{"formula": "SrWF₆", "sg": "C2/m", "xc": "DFT-r2SCAN", "remark": "doubtful: it relaxed to a cell whose proportions differ from the given one's by over 8%", "volume [Å³/atom]": 14}